Calculations on Sc5GaN6 (space group P4/mmm) with GGA-PBEsol yield a formation energy of -1.7 eV per atom.

With PET-OMat-S (machine-learned potential), we obtain for TiAl5TaCr2 (space group Cm, #8) a lowest optical-branch frequency at the BZ center (negative for an imaginary mode) of 116.5 cm⁻¹.

Calculations on CrOF2 (space group P4/mmm, #123) with RPA@r2SCAN (remark: not the ground state) yield a formation energy of -2.2 eV per atom.

With GGA-PBEsol, we obtain for TaTi3O8 (space group R-3) an atomic volume of 10 Å^3/atom.

With HSE06 hybrid DFT, we obtain for Cu2TiSe2Te (space group Imm2, #44) an atomic volume of 24 Å^3/atom.

Calculations on MgLi2SnSe4 (space group I-4, #82) with PBEsol+SOC yield an atomic volume of 25 Å^3/atom.

As measured, Cu2ZnSnSe4 (I-4) has a = 5.693, c = 11.33 Å (tetragonal) and a density of 5.68 g/cm³ (tetragonal). With r2SCAN meta-GGA, we obtain for kesterite-type copper zinc tin selenide a cell parameter a of 5.700 Å, a c-axis length of 11.39 Å, a ρ of 5.630 g cm⁻³, an average nearest-neighbor distance of 2.441 Å, a minimum first-shell distance around Zn of 2.463 Å and a largest Zn–ligand distance in the first coordination shell of 2.463 Å.

With GGA-PBEsol, we obtain for cubic perovskite samarium nickel oxide (initial symmetry P4/mmm) an electronic density of states near the Fermi level (within about 0.2 eV) of 1.386 states/eV per atom, a spin polarisation in the vicinity of the Fermi level of 87.04 % and a largest on-site spin moment of 5.100 μB.

Calculations on Fe3Ge (space group Pm-3m, #221) (ε_[001] = +2%, uniaxial) with MACE-MPA-0 (machine-learned potential) yield an energy difference ΔE with respect to the unstrained lattice of 1.306 meV/atom and a uniaxial normal stress (compression negative) of 1.747 GPa.

Calculations on FeTa2Ga2 (space group P4/mbm, #127) with GGA-PBEsol yield an atomic volume of 15 Å^3/atom.

With GGA-PBEsol, we obtain for VNiSi (space group Pnma, #62) ([001], [100] shear strain component = +0.75%) an electronic density of states near the Fermi level (within about 0.4 eV) of 0.798 states/eV per atom, an energy difference ΔE with respect to the unstrained lattice of 0.213 meV/atom and a σ_shear of 0.768 GPa.

Calculations on PtZr3S6Se2 (space group R-3m, #166) with MACE-MPA-0+D3(BJ) (machine-learned potential) yield a bulk modulus B0 of 42 GPa.